Computed values

1. Hf4SnPN2 in P-6m2: DFT-r2SCAN avg. Bader charge (Hf) 1.68 e, avg. Bader charge (Sn) -1.06 e, avg. Bader charge (P) -1.65 e, avg. Bader charge (N) -2.01 e
2. SrLaNi2As2 in P-3m1: DFT-r2SCAN avg. Bader charge (Sr) 1.40 e, avg. Bader charge (La) 1.57 e, avg. Bader charge (Ni) -0.34 e, avg. Bader charge (As) -1.15 e
3. Sr3OTe2 in C2/c: r2SCAN+rVV10 avg. Bader charge (Sr) 1.50 e, avg. Bader charge (O) -1.51 e, avg. Bader charge (Te) -1.49 e
4. Sc3RuIr2Ge3 in Amm2: DFT-r2SCAN avg. Bader charge (Sc) 1.61 e, avg. Bader charge (Ru) -0.71 e, avg. Bader charge (Ir) -1.21 e, avg. Bader charge (Ge) -0.57 e
5. BaPb4Te5 in Immm: r2SCAN+rVV10 avg. Bader charge (Ba) 1.37 e, avg. Bader charge (Pb) 0.78 e, avg. Bader charge (Te) -0.90 e
6. Y2IrAl7Ge4 in P-42_1m: DFT-r2SCAN avg. Bader charge (Y) 1.65 e, avg. Bader charge (Ir) -5.15 e, avg. Bader charge (Al) 1.53 e, avg. Bader charge (Ge) -2.21 e
7. Li2AuSb in F-43m: DFT-r2SCAN avg. Bader charge (Li) 0.88 e, avg. Bader charge (Au) -1.11 e, avg. Bader charge (Sb) -0.64 e
8. MoNi2Rh in I-4m2: DFT-r2SCAN avg. Bader charge (Mo) 0.88 e, avg. Bader charge (Ni) -0.16 e, avg. Bader charge (Rh) -0.56 e
9. Hf2IrGe2 in C2/m: DFT-r2SCAN avg. Bader charge (Hf) 1.61 e, avg. Bader charge (Ir) -1.73 e, avg. Bader charge (Ge) -0.75 e
10. ScIrZn in Cmcm: DFT-r2SCAN avg. Bader charge (Sc) 1.62 e, avg. Bader charge (Ir) -1.76 e, avg. Bader charge (Zn) 0.14 e
11. Fe2RhPt in Pmmm: DFT-r2SCAN avg. Bader charge (Fe) 0.74 e, avg. Bader charge (Rh) -0.59 e, avg. Bader charge (Pt) -0.90 e
12. PdSe in P6_3/mmc: DFT-r2SCAN avg. Bader charge (Pd) 0.23 e, avg. Bader charge (Se) -0.23 e
13. Zn3As2O6 in P2_1/c: DFT-r2SCAN avg. Bader charge (Zn) 1.35 e, avg. Bader charge (As) 1.78 e, avg. Bader charge (O) -1.27 e
14. MoNi9Ga2 in P4/mmm: DFT-r2SCAN avg. Bader charge (Mo) 0.80 e, avg. Bader charge (Ni) -0.19 e, avg. Bader charge (Ga) 0.44 e
15. CaCu2Al5 in Immm: DFT-r2SCAN avg. Bader charge (Ca) 1.38 e, avg. Bader charge (Cu) -2.93 e, avg. Bader charge (Al) 0.89 e
16. Ca3YAl8 in P3m1: DFT-r2SCAN avg. Bader charge (Ca) 1.26 e, avg. Bader charge (Y) 1.42 e, avg. Bader charge (Al) -0.65 e